Simulation summary

PBE+U predicts that orthorhombic Mg8TbGdAu2 (No. 65) has an energy of formation of -0.34 eV per atom.